Calculated properties

formula; space group; theory; remark; adsorption energy of H less that of CO by r2SCAN [eV]
monoclinic HoRuSi2; P21/m, #11; r2SCAN meta-GGA; +1.70 eV on another face; 0.81
orthorhombic YNiCu; Pmma, #51; r2SCAN meta-GGA; +1.50 eV on another face; 1.13
hexagonal Cu3Si; P63/mmc, #194; r2SCAN meta-GGA; +0.74 eV on another face; 0.37